Computed values

formula; symmetry; theory; result
GdAuOSe; Cmme, no. 67; DFT (r2SCAN); "conduction-band density-of-states effective mass 1.4 m0; Nc at room temperature 4.3e+19 per cm³; E(next same-spin CB) − E(lowest CB) 0.71 eV; mh 0.39 m0; hole DOS mass mdh 1.4 m0; NV (300 K) 4.3e+19 per cm³"
Ca₄Fe₉O₁₇; P1, no. 1; r²SCAN+U; "conduction-band density-of-states effective mass 5.7 m0; Nc at room temperature 3.5e+20 per cm³; E(next same-spin CB) − E(lowest CB) 0.06 eV; mh 3.1 m0; hole DOS mass mdh 5.8 m0; NV (300 K) 3.5e+20 per cm³"
Li₂PbCeCl₈; P-1, no. 2; r²SCAN+rVV10; "conduction-band density-of-states effective mass 36 m0; Nc at room temperature 5.5e+21 per cm³; E_CB2 − E_CB1 0.14 eV; mh 4.2 m0; hole DOS mass mdh 6.0 m0; NV (300 K) 3.7e+20 per cm³"
RbZnMoF₆; Imma, no. 74; r²SCAN+U; "conduction-band density-of-states effective mass 0.34 m0; Nc at room temperature 5e+18 per cm³; E(next same-spin CB) − E(lowest CB) 0.38 eV; exchange splitting between the conduction band minima of the two spin channels 0.15 eV; mh 4.1 m0; hole DOS mass mdh 4.9 m0"
CsPd₂Te₃; P-3m1, no. 164; r²SCAN+rVV10; "conduction-band density-of-states effective mass 2.1 m0; Nc at room temperature 7.7e+19 per cm³; E_CB2 − E_CB1 0.28 eV; mh 0.67 m0; hole DOS mass mdh 0.95 m0; NV (300 K) 2.3e+19 per cm³"
K4In2Si8O21; P21/c; DFT (r2SCAN); "conduction-band density-of-states effective mass 0.53 m0; Nc at room temperature 9.7e+18 per cm³; E_CB2 − E_CB1 0.90 eV; mh 21 m0; hole DOS mass mdh 14 m0; NV (300 K) 1.3e+21 per cm³"
MgFeGe₂O₆; C2/c, no. 15; r²SCAN+U; "conduction-band density-of-states effective mass 0.38 m0; Nc at room temperature 5.8e+18 per cm³; E(next same-spin CB) − E(lowest CB) 1.53 eV; mh 12 m0; hole DOS mass mdh 11 m0; NV (300 K) 9.3e+20 per cm³"
Y₂AgP₂O; C2/m, no. 12; DFT (r2SCAN); "conduction-band density-of-states effective mass 0.55 m0; Nc at room temperature 1e+19 per cm³; E_CB2 − E_CB1 0.87 eV; mh 0.40 m0; hole DOS mass mdh 0.96 m0; NV (300 K) 2.4e+19 per cm³"
LiGdOS; P4/nmm, no. 129; DFT (r2SCAN); "conduction-band density-of-states effective mass 0.61 m0; Nc at room temperature 1.2e+19 per cm³; E(next same-spin CB) − E(lowest CB) 0.24 eV; mh 1.2 m0; hole DOS mass mdh 3.1 m0; NV (300 K) 1.4e+20 per cm³"
Ba₁₂Cl₅F₁₉; P-62m, no. 189; DFT (r2SCAN); "conduction-band density-of-states effective mass 0.70 m0; Nc at room temperature 1.5e+19 per cm³; E_CB2 − E_CB1 0.38 eV; mh 13 m0; hole DOS mass mdh 12 m0; NV (300 K) 1e+21 per cm³"
LaSi₃N₅; P2₁2₁2₁, no. 19; DFT (r2SCAN); "conduction-band density-of-states effective mass 4.5 m0; Nc at room temperature 2.4e+20 per cm³; E_CB2 − E_CB1 0.00 eV; mh 2.9 m0; hole DOS mass mdh 2.7 m0; NV (300 K) 1.1e+20 per cm³"
Cs3KTl2Br6; C2/m; r²SCAN+rVV10; "conduction-band density-of-states effective mass 0.62 m0; Nc at room temperature 1.2e+19 per cm³; E_CB2 − E_CB1 1.07 eV; mh 3.7 m0; hole DOS mass mdh 5.5 m0; NV (300 K) 3.2e+20 per cm³"
ScHfWO₆; P4₂nm, no. 102; r²SCAN+U; "conduction-band density-of-states effective mass 4.0 m0; Nc at room temperature 2e+20 per cm³; E(next same-spin CB) − E(lowest CB) 0.00 eV; mh 16 m0; hole DOS mass mdh 15 m0; NV (300 K) 1.5e+21 per cm³"
Co₂Fe₃Ti(PO₄)₆; R3, no. 146; r²SCAN+U; "conduction-band density-of-states effective mass 7.8 m0; Nc at room temperature 5.4e+20 per cm³; E(next same-spin CB) − E(lowest CB) 1.02 eV; exchange splitting between the conduction band minima of the two spin channels 2.57 eV; mh 9.1 m0; hole DOS mass mdh 6.8 m0"
K₂EuTa₅O₁₅; Pbam, no. 55; DFT (r2SCAN); "conduction-band density-of-states effective mass 12 m0; Nc at room temperature 1e+21 per cm³; E(next same-spin CB) − E(lowest CB) 0.00 eV; exchange splitting between the conduction band minima of the two spin channels 2.58 eV; mh 4.5 m0; hole DOS mass mdh 4.6 m0"
KLiVCl6; C2; r²SCAN+U+rVV10; "conduction-band density-of-states effective mass 7.5 m0; Nc at room temperature 5.1e+20 per cm³; E(next same-spin CB) − E(lowest CB) 0.03 eV; exchange splitting between the conduction band minima of the two spin channels 0.84 eV; mh 5.6 m0; hole DOS mass mdh 5.5 m0"
Fe₂RhBr₈; Cm, no. 8; r²SCAN+U+rVV10; "conduction-band density-of-states effective mass 10 m0; Nc at room temperature 8.1e+20 per cm³; E(next same-spin CB) − E(lowest CB) 0.01 eV; mh 22 m0; hole DOS mass mdh 11 m0; NV (300 K) 9.7e+20 per cm³"
Zn2TiO4; C2/m; DFT (r2SCAN); "conduction-band density-of-states effective mass 2.4 m0; Nc at room temperature 9.4e+19 per cm³; E_CB2 − E_CB1 0.65 eV; mh 1.7 m0; hole DOS mass mdh 3.3 m0; NV (300 K) 1.5e+20 per cm³"
thallium hexachlorostannate; Fm-3m, no. 225; r²SCAN+rVV10; "conduction-band density-of-states effective mass 0.44 m0; Nc at room temperature 7.3e+18 per cm³; E_CB2 − E_CB1 4.01 eV; mh 1.5 m0; hole DOS mass mdh 5.6 m0; NV (300 K) 3.3e+20 per cm³"
C11H23FeN2SSi2; P-1; r²SCAN+rVV10; "conduction-band density-of-states effective mass 16 m0; Nc at room temperature 1.6e+21 per cm³; E(next same-spin CB) − E(lowest CB) 0.21 eV; mh 36 m0; hole DOS mass mdh 11 m0; NV (300 K) 9.6e+20 per cm³"
NaLiNpF₆; P-31c, no. 163; DFT (r2SCAN); "conduction-band density-of-states effective mass 42 m0; Nc at room temperature 6.8e+21 per cm³; E(next same-spin CB) − E(lowest CB) 0.12 eV; hole DOS mass mdh 36 m0; NV (300 K) 5.5e+21 per cm³; splitting between the top valence band and the next same-spin band 0.04 eV"
BaSi2O5; C2/c; DFT (r2SCAN); "conduction-band density-of-states effective mass 0.48 m0; Nc at room temperature 8.4e+18 per cm³; E_CB2 − E_CB1 0.72 eV; mh 11 m0; hole DOS mass mdh 6.2 m0; NV (300 K) 3.9e+20 per cm³"
CsLiSnS2; C2/m; r²SCAN+rVV10; "conduction-band density-of-states effective mass 0.67 m0; Nc at room temperature 1.4e+19 per cm³; E_CB2 − E_CB1 0.41 eV; mh 1.6 m0; hole DOS mass mdh 2.9 m0; NV (300 K) 1.3e+20 per cm³"
CsNdS₂; P6₃/mmc, no. 194; r²SCAN+rVV10; "conduction-band density-of-states effective mass 1.2 m0; Nc at room temperature 3.5e+19 per cm³; E_CB2 − E_CB1 0.26 eV; mh 1.5 m0; hole DOS mass mdh 4.1 m0; NV (300 K) 2.1e+20 per cm³"